Simulation summary

Formula & Space group & Method & Remark & Volumetric mass density [g/cm^3] & observed \\
\hline
monoclinic FInO3Se & #11 & DFT-r2SCAN & - & 4.80 & - \\
tetragonal Mg4NiPt5 & #123 & DFT-r2SCAN & - & 12.5 & - \\
tetragonal Ag2F6Pt & #136 & DFT-r2SCAN & - & 6.19 & - \\
orthorhombic titanyl sulfate & #62 & DFT-r2SCAN & - & 2.76 & TiO(SO4) (phase not stated): density = 2.96 g/cm³ \\
orthorhombic strontium nitrate & #43 & DFT-r2SCAN & - & 2.91 & Sr(NO3)2 (Pa-3): density = 2.986 g/cm³ \\
Y2In9Sn & P4/mmm & DFT-r2SCAN & elastically unstable & 7.28 & - \\
monoclinic Co3La8Rh2 & #12 & DFT-r2SCAN & - & 6.57 & - \\
chloromenite (Cl6Cu9O14Se4) & - & DFT-r2SCAN & - & 4.16 & - \\
cubic InRu6Y12 & #204 & DFT-r2SCAN & - & 6.18 & - \\
tetragonal NbO10V3 & #115 & r²SCAN+rVV10 & - & 3.75 & - \\
La2Co3ZnGe4 & P-4m2 & DFT-r2SCAN & - & 7.61 & - \\
Ba2CaPt2 & Immm & DFT-r2SCAN & elastically unstable & 7.56 & - \\